gaseous [CuBr]2, name: copper monobromide dimer / G0W0@ωB97X-D3(BJ)//ωB97X-D3(BJ) (remark: not checked against measurements) / binding energy of occupied level 1 counted down from the HOMO, degenerate levels counted once: 9.0 eV / binding energy of occupied level 2 counted down from the HOMO, degenerate levels counted once: 9.1 eV / binding energy of occupied level 3 counted down from the HOMO, degenerate levels counted once: 9.5 eV / binding energy of occupied level 4 counted down from the HOMO, degenerate levels counted once: 10.2 eV / binding energy of occupied level 5 counted down from the HOMO, degenerate levels counted once: 10.3 eV / binding energy of occupied level 6 counted down from the HOMO, degenerate levels counted once: 10.3 eV
bixbyite indium(III) oxide, complex of Sn replacing In and Zn replacing In, charge +1, spin 1/2, on the In site with 6 O at a mean 2.19 Å and the In site with 6 O at a mean 2.19 Å, about C1 symmetry, nucleus: Sn with 6 O at 2.06 to 2.14 Å, part of the defect, 5.67 Å from the atom with the most spin / DD-PBE0 on HSE06 geometries (remark: a lower, rearranged state exists; the isotropic part lacks core polarization) / isotropic component of the tin-119 hyperfine tensor: 1.72 MHz / anisotropic ¹¹⁹Sn hyperfine coupling constant b (A∥ = a + 2b): -0.15 MHz
4H-silicon carbide, vanadium replacing Si, 4H polytype, charge 0, spin 1/2, on the quasi-cubic site of Si, about Cs symmetry, nucleus: Si with 4 C at 1.87 to 1.89 Å, 3.09 Å from the atom with the most spin, mean of 2 alike, the higher in isotropic coupling's size of 2 such / PBEsol on HSE06 geometries (remark: a mean over unlike nuclei or directions; not a gapped ground state in this method) / Voronoi spin population of the atom: 0.008 electrons
theta-Al2O3 in C2/m, N on O's site next to interstitial H, charge 0, at a 3-fold site of O, Cs symmetry, local vibrational mode: the 2nd highest of 2, a bend or wag of H across its bond to N / RPBE at r2SCAN's lattice (remark: may lie within the host's longitudinal optical band) / harmonic frequency: 1000 cm^-1